tetragonal Rb₂CoF₄ (space group No. 139) by r2SCAN+U => m_h (∥ ab) 18 m_e
trigonal Nb₃SBr₇ (space group No. 156) by r2SCAN+rVV10 => m_h (∥ ab) 6.4 m_e, m_h* (∥ c) 7.8 m_e